First-principles data

* amorphous In-Ga-Zn oxide (In:Ga:Zn = 1:1:2), O atom (neighbours Ga at 1.82 Å (which has 4 O), Zn at 1.93 Å (4 O), Ga at 1.93 Å (4 O); 2.91 Å from the defect) at an O vacancy (charge 0; the missing O was bonded to 2 In and 1 Ga; nearest metals Ga at 1.5 Å, In at 1.7 Å, In at 2.2 Å, Ga at 3.3 Å and Ga at 3.5 Å): LAK with a full core hole on r²SCAN geometries (remark: such values missed their lab check; a learned potential made the glass) shift of the onset of the O K-edge absorption (relative to the same atom without the defect) -0.40 eV, shift of the centroid of the O K-edge absorption (relative to the same atom without the defect) 0.26 eV
* amorphous oxide of Ga and Zn in the atomic ratio 1:5, O atom (of a hydroxyl; neighbours Zn at 2.01 Å (which has 4 O), Zn at 2.09 Å (4 O), Zn at 2.18 Å (4 O); H at 0.969 Å; 0.97 Å from the defect) at interstitial H (charge +1; as a hydroxyl; nearest metals Zn at 2.6 Å, Zn at 2.7 Å, Zn at 2.8 Å, Zn at 3.0 Å and Zn at 3.0 Å): r²SCAN with a full core hole (remark: such values missed their lab check; a learned potential made the glass; includes a lasting rearrangement of the glass) shift of the onset of the O K-edge absorption (relative to the same atom without the defect) 1.89 eV, shift of the centroid of the O K-edge absorption (relative to the same atom without the defect) 0.73 eV
* amorphous indium gallium zinc oxide with an atomic ratio of In:Ga:Zn = 2:1:1, O atom (neighbours In at 2.07 Å (which has 5 O), In at 2.23 Å (6 O), In at 2.27 Å (6 O), In at 2.39 Å (5 O); 2.26 Å from the defect) at an O vacancy (charge +2; the missing O was bonded to 3 In and 1 Ga; nearest metals In at 2.2 Å, In at 2.3 Å, Ga at 2.4 Å, In at 2.5 Å and In at 3.3 Å): r²SCAN with a full core hole (remark: such values missed their lab check; a learned potential made the glass) shift of the onset of the O K-edge absorption (relative to the same atom without the defect) 0.10 eV, shift of the centroid of the O K-edge absorption (relative to the same atom without the defect) -0.51 eV
* amorphous oxide of Ga and Zn in the atomic ratio 1:1, O atom (neighbours Ga at 1.82 Å (which has 4 O), Zn at 1.89 Å (3 O), Ga at 1.91 Å (4 O); 2.81 Å from the defect) at an O vacancy (charge 0; the missing O was bonded to 2 Ga and 1 Zn; nearest metals Zn at 1.4 Å, Ga at 1.7 Å, Ga at 3.0 Å, Ga at 3.1 Å and Ga at 3.4 Å): r²SCAN with a full core hole (remark: such values missed their lab check; a learned potential made the glass) shift of the onset of the O K-edge absorption (relative to the same atom without the defect) -0.13 eV, shift of the centroid of the O K-edge absorption (relative to the same atom without the defect) 0.05 eV
* amorphous indium gallium zinc oxide with an atomic ratio of In:Ga:Zn = 1:3:6, O atom (neighbours Zn at 1.95 Å (which has 4 O), Ga at 1.96 Å (3 O), Zn at 1.98 Å (4 O), In at 2.21 Å (5 O); 3.21 Å from the defect) at an O vacancy (charge 0; the missing O was bonded to 1 Ga and 2 Zn; nearest metals Zn at 1.3 Å, Ga at 1.6 Å, Ga at 2.8 Å, Zn at 2.9 Å and Zn at 3.4 Å): LAK with a full core hole on r²SCAN geometries (remark: such values missed their lab check; a learned potential made the glass) shift of the onset of the O K-edge absorption (relative to the same atom without the defect) 0.15 eV, shift of the centroid of the O K-edge absorption (relative to the same atom without the defect) -0.09 eV
* amorphous indium gallium zinc oxide with an atomic ratio of In:Ga:Zn = 1:1:4, O atom (of a hydroxyl; neighbours Ga at 1.87 Å (which has 4 O), Ga at 1.94 Å (5 O); H at 0.990 Å; 0.99 Å from the defect) at interstitial H (charge +1; as a hydroxyl; nearest metals Zn at 2.3 Å, Ga at 2.4 Å, Zn at 2.5 Å, Ga at 2.6 Å and Zn at 3.1 Å): LAK with a full core hole on r²SCAN geometries (remark: such values missed their lab check; a learned potential made the glass; includes a lasting rearrangement of the glass) shift of the onset of the O K-edge absorption (relative to the same atom without the defect) 1.77 eV, shift of the centroid of the O K-edge absorption (relative to the same atom without the defect) 0.92 eV
* a-InGaZnO4 (cooling rate 3 K/ps), O atom (neighbours Ga at 2.11 Å (which has 5 O), In at 2.16 Å (5 O), In at 2.18 Å (5 O), In at 2.20 Å (6 O); 3.09 Å from the defect) at an O vacancy (charge +2; the missing O was bonded to 1 Ga and 2 Zn; nearest metals Zn at 2.1 Å, Ga at 2.1 Å, Zn at 2.9 Å, In at 2.9 Å and Ga at 3.1 Å): LAK with a full core hole on r²SCAN geometries (remark: such values missed their lab check; a learned potential made the glass; includes a lasting rearrangement of the glass) shift of the onset of the O K-edge absorption (relative to the same atom without the defect) -0.69 eV, shift of the centroid of the O K-edge absorption (relative to the same atom without the defect) 0.02 eV
* amorphous indium gallium zinc oxide with an atomic ratio of In:Ga:Zn = 5:1:6, O atom (of those within 4 Å) whose 1s level changes most at an O vacancy (charge +2): r²SCAN with half a core hole (remark: such values missed their lab check; a learned potential made the glass; some sites aren't minima in HSE06; some sites include a lasting rearrangement of the glass) shift of the onset of the O K-edge absorption (relative to the same atom without the defect, highest of 28 sites) 0.35 eV, scatter (1σ) of the shift of the onset of the O K-edge absorption (over 28 sites) 0.38 eV, shift of the onset of the O K-edge absorption (relative to the same atom without the defect, mean over the 3 sites where it's bonded to 2 In and 1 Zn) -0.49 eV, shift of the onset of the O K-edge absorption (relative to the same atom without the defect, mean over the 3 sites where it's bonded to 4 In) -0.79 eV, shift of the onset of the O K-edge absorption (relative to the same atom without the defect, mean over the 5 sites where it's bonded to 1 In, 1 Ga and 2 Zn) -0.53 eV, shift of the onset of the O K-edge absorption (relative to the same atom without the defect, mean over the 5 sites where it's bonded to 1 In and 3 Zn) -0.21 eV